Computed values

* Ru3Ir2Co intermetallic (space group P-3m1, #164), (10-10) slab, 4.6-Å-thick slab: MACE-MPA-0 (machine-learned potential) γ_surf 2.64 J m-2
* magnesium selenide (MgSe2) (space group C2/m, #12), (100) slab, 9.2-Å-thick slab: LDA (remark: doubtful: it includes the strain energy of another functional's geometry) γ_surf 0.35 J m-2
* Ti2AgAl3 intermetallic (space group P3m1, #156), (11-20) slab, 5.8-Å-thick slab: HSE12s (remark: doubtful: it includes the strain energy of another functional's geometry) γ_surf 1.42 J m-2
* PtAg3 intermetallic (space group C2/m, #12), (010) slab, 4.2-Å-thick slab: HSE (remark: doubtful: it includes the strain energy of another functional's geometry) γ_surf 1.15 J m-2
* NiCu5 (space group P-3m1), (11-20) surface, 5.0 Å film: WC (remark: doubtful: it includes the strain energy of another functional's geometry) γ_surf 2.43 J m-2
* LaCuNiGe2 (space group I-4m2), (100) surface, 4.2 Å film: GGA-PBEsol γ_surf 1.42 J m-2
* Pu2Pd2In intermetallic (space group P4/mbm, #127), (100) slab, 3.7-Å-thick slab: PBEsol+SOC (remark: not the ground state) γ_surf 1.37 J m-2
* AuSnSb (space group P213), (001) surface, 13.3 Å film: r2SCAN+SOC (remark: doubtful: it includes the strain energy of another functional's geometry) γ_surf 0.45 J m-2
* Mo2C (space group Pnnm), (010) surface, 13.0 Å film: optB88-vdW (remark: doubtful: it includes the strain energy of another functional's geometry) γ_surf 3.18 J m-2
* MnIr2Al4 intermetallic (space group R-3m, #166), (0001) slab, 6.7-Å-thick slab: optB88-vdW (remark: doubtful: it includes the strain energy of another functional's geometry) γ_surf 1.88 J m-2
* W2Mo13 (space group P-1), (001) surface, 12.8 Å film: HSE (remark: doubtful: it includes the strain energy of another functional's geometry) γ_surf 3.79 J m-2
* TlHfS2F (space group P21/m), (010) surface, 3.6 Å film: HSE γ_surf 0.32 J m-2